Calculated properties

We ran r2SCAN+rVV10 on the (0001) facet of RbAu3Se2 in P-3m1, no. 164 (remark: may be polar) and found that its E_surf is 0.5 J m⁻². When the (02-21) facet of Ba2F5 in R-3m, no. 166 is calculated with r2SCAN+rVV10, the E_surf is 0.4 J m⁻². We ran DFT-LDA on the (001) facet of La4Ni3Ir in Pmm2, no. 25 (no spin) and found that its E_surf is 0.8 J m⁻². We ran r2SCAN meta-GGA on the (110) surface of Mg3CuAu4 in P4/mmm and found that its E_surf is 1.0 J m⁻². We ran r2SCAN meta-GGA on the (211) surface of ZnPo in F-43m and found that its E_surf is 0.4 J m⁻². We ran r2SCAN+rVV10 on the (110) surface of Be2GeSiN4 in Pc (remark: may be polar) and found that its E_surf is 2.5 J m⁻². We ran r2SCAN meta-GGA on the (110) facet of Sr5W3O14 in Cc, no. 9 and found that its E_surf is 1.0 J m⁻². We ran r2SCAN meta-GGA on the (103) facet of Fe3Ni4 in I4/mmm, no. 139 and found that its E_surf is 2.5 J m⁻².